Simulation summary

Q: What does PBEsol give for ZrHfO4 (P21/m) (-0.5% uniaxial strain along [100]) (remark: doubtful)?
A: The hole mass (harmonic mean over directions) is 1.814 m_e.

Q: What does PBEsol give for SnMg2O3 (P-3m1)?
A: The volume is 11 Å³/atom.